Calculated properties

At the r²SCAN+rVV10 level, Sc2Zr3ZnSb3 (P63/mcm) shows an average volume per atom of 21 Å^3/atom.